Simulation summary

CdHgSTe in R3m, rhombohedral, under biaxial strain of +1.5% in the (10-10) plane, other dimensions fixed by DFT-PBEsol => strain energy 3.962 meV/atom, mean biaxial stress (tension positive) 1.541 GPa